{"compound": "Si(100)-(2×1):H with H–Si–Si–H dimers", "system": "Mn atom (in C5H5Mn; bonded to 5 C, and to Si of the surface) of the adsorbed product of the step Si-H* + MnCp2 → Si-Mn(C5H5)* + CpH, coverage 0.85 per nm²", "method": "r²SCAN+rVV10", "remark": "the product may have lower forms", "smallest bonded Mn–C distance [Å]": 2.31, "length of the longest manganese–carbon bond [Å]": 2.33, "interatomic distance of the Mn-Si bond (adsorbate to substrate) [Å]": 2.44, "perpendicular height above the outermost heavy atom of the adsorbate-free substrate [Å]": 2.3}